Calculated properties

hybrid DFT (HSE06) gives H_ad–Ni_Mo complex, free-standing 2H-phase MoS2 single layer (remark: a hybrid suits the metal reservoir poorly; a lower bound, as the guest's own compounds aren't counted; not checked against measurements) a formation energy when neutral (Mo-rich, with Ni from fcc Ni and H from H2 gas) of 4.31 eV and a formation energy when neutral (S-rich, with Ni from fcc Ni and H from H2 gas) of 1.39 eV.